Simulation summary

| Crystal | Symmetry | Case | Theory | EA [eV] |
|---|---|---|---|---|
| ordered GeS₀.₅Te₀.₅(0 1 0) slab | No. 8 | 8.1 Å thick | HSE06@PBE | 3.79 |